DFT results

InGaS2 (Cm) / PET-OMat-S+D3(BJ) (machine-learned potential) (remark: doubtful: it relaxed to a cell whose proportions differ from the given one's by over 8%) / bulk modulus B: 31 GPa
gamma-InSe, substitutional Ti on the Se site (site 1 of 2), 1 in 14 / r2SCAN+D3(BJ) / a-axis lattice constant: 4.055 angstrom / unit cell dimension c: 24.08 angstrom / ⟨dNN⟩ (dopant site, 3-fold coordination): 2.645 angstrom / relative change in volume per atom: -3.664 %